Calculations on LuScCl4Br2 in C2 with DFT (LDA) yield an alloy formation enthalpy from the C2/m parent compounds ScCl2Br and LuCl2Br of 1.618 meV per atom.